Simulation summary

We ran DFT-r2SCAN on the asymmetric Σ75 CSL boundary (3 -4 0)/(2 -11 10) (52.2°) with C solute atoms in BCC Mo (energetically lowest configuration sampled, 5.37 solute atoms per square nanometre) and found that its shortest C–Mo interatomic distance is 2.04 Å, its mean Bader charge on solute C is -1.52 e and its average volume of Voronoi cells centered on C solute atoms is 10.5 Å^3.